Computed values

Task: estimate the rev-vdW-DF2 result for the band of the Ge-B stretch of BH2 bonded to Ge and Si (mixed with the bend of SiH bonded to B and two Si; skeletal bend at SiH bonded to B and two Si; the lower in wavenumber of 2 such; one mode per cell) at the reacting site after the step BH3(g) → BH2* + H* (at the two atoms of one dimer (bare Si and bare Ge)) on otherwise H-covered Si(001)-2×1 (2.4 nm² cell) (remark: not checked against measurements; other bonds also changed, which the equation doesn't show; the product may have lower forms).
Answer: surface-normal component of the infrared intensity per cell 0.7 km/mol

Q: What does GGA-PBEsol give for the band of the antisymmetric deformation of CH3 bonded to N (8 modes per cell) at the reacting site before the step N-Hf(NH2)(NMe2)2* + NH3 → N-Hf(NH2)2(NMe2)* + HNMe2 (earlier: Hf(NMe2)4 binds at N-H and loses NMe2 as HNMe2, then NH3 replaces the grafted group's NMe2 with NH2, releasing HNMe2) on NH$_2$/NH-terminated β-Si$_3$N$_4$(0001) (6.0 NH$_2$ nm⁻², 6.0 NH nm⁻²) (slab model with a cell area of 1.5 nm²) (remark: not checked against measurements)?
A: The surface-normal component of the infrared intensity per cell is 11 km/mol.

Task: estimate the GGA-PBEsol result for the band of the bend of OH bonded to Si (mixed with the Si-O stretch of OH bonded to Si; the 3rd highest in wavenumber of 3 such; 2 modes per cell) at the reacting site after the step O-H* + Si(nPr)(OMe)3 → O-Si(OMe)3* + C3H8 on α-cristobalite SiO2(101) with 4.9 single silanols per nm² (1.6 nm² cell) (remark: not checked against measurements; the product may have lower forms; rough, from few k-points).
Answer: IR intensity per cell summed over both in-plane directions 140 km/mol

Task: estimate the rev-vdW-DF2 result for the band of the symmetric C-H stretch of CH3 bonded to Ga (one mode per cell) at the reacting site after the step AlMe2* → AlMe* + Me* (earlier: AlMe3 monomer dissociates at its bond to Me) on amorphous InGaZnO$_4$ with no adsorbates (slab model with a cell area of 1.2 nm²) (remark: not checked against measurements; one small patch, and a learned potential made the glass; the product may have lower forms).
Answer: surface-normal component of the infrared intensity per cell 1.2 km/mol

Q: What does GGA-PBEsol give for the band of the skeletal bend at N bonded to two C and two Ir (mixed with the rock of CH3 bonded to N; the highest in wavenumber of 3 such; one mode per cell) at the reacting site after the step Ti(NMe2)4 → Ti(NMe2)3* + NMe2* on Ir(111) (clean) (slab model with a cell area of 1.0 nm²) (remark: not checked against measurements; the product may have lower forms)?
A: The surface-normal component of the infrared intensity per cell is 0.2 km/mol.

Task: estimate the GGA-PBEsol result for the band of the S-H stretch of hydrogen-bonded SH2 bonded to Zn (one mode per cell) at the reacting site after the step S-H* + HfCl4 → S-HfCl3* + HCl on zincblende ZnS(110) surface with one H$_2$S adsorbed per surface Zn atom and 1/3 of the molecules dissociated to SH + H (slab model with a cell area of 1.2 nm²) (remark: not checked against measurements; the product may have lower forms).
Answer: surface-normal component of the infrared intensity per cell 37 km/mol

Q: What does GGA-PBEsol give for the band of the in-plane vibration of H bonded to three Rh (the higher in wavenumber of 2 such; one mode per cell) at the reacting site before the step OMe* + H* → MeOH (earlier: MeOH dissociates at a bond to H) on Rh(111) (clean) (slab model with a cell area of 1.0 nm²) (remark: not checked against measurements)?
A: The surface-normal component of the infrared intensity per cell is 0.0 km/mol.

Task: estimate the rev-vdW-DF2 result for the band of the rock of CH3 bonded to Si (mixed with the Si-C stretch of CH3 bonded to Si; antisymmetric Si-C stretch of CH3 bonded to Si; the 4th highest in wavenumber of 4 such; 2 modes per cell) at the reacting site after the step SiMe3Cl → SiMe3* + Cl* on pristine (0001) facet of alpha-Al$_2$O$_3$ (slab model with a cell area of 1.4 nm²) (remark: not checked against measurements; other bonds also changed, which the equation doesn't show; the product may have lower forms).
Answer: surface-normal component of the infrared intensity per cell 1.0 km/mol

Q: What does r2SCAN+rVV10 give for the band of the Si-Cl stretch of Cl bonded to Si (mixed with the symmetric Ru-Si stretch of Si bonded to Cl and three Ru; one mode per cell) at the reacting site before the step SiH2Cl* → SiH2* + Cl* (earlier: SiH2Cl2 dissociates at its bond to Cl) on Ru(0001) (clean) (slab model with a cell area of 1.0 nm²) (remark: not checked against measurements; two H had left the Si atom beforehand, which the equation doesn't show)?
A: The surface-normal component of the infrared intensity per cell is 81 km/mol.

Q: What does r2SCAN+rVV10 give for the band of the Mo-Cl stretch of Cl bonded to Mo (one mode per cell) at the reacting site after the step MoO2Cl2 → MoOCl2* + O* on Co(0001) (clean) (slab model with a cell area of 0.8 nm²) (remark: not checked against measurements; the product may have lower forms)?
A: The surface-normal component of the infrared intensity per cell is 22 km/mol.

Task: estimate the GGA-PBEsol result for the band of the Hf-O stretch of O bonded to Hf and Mo (mixed with the Mo-O stretch of O bonded to three Hf and Mo; Hf-O stretch of O bonded to two Hf and Mo; one mode per cell) at the reacting site after the step MoO2Cl2 → MoO2Cl* + Cl* on adsorbate-free monoclinic HfO$_2$($\bar{1}$11) (slab model with a cell area of 1.3 nm²) (remark: not checked against measurements; the product may have lower forms; rough, from few k-points).
Answer: IR intensity per cell summed over both in-plane directions 13 km/mol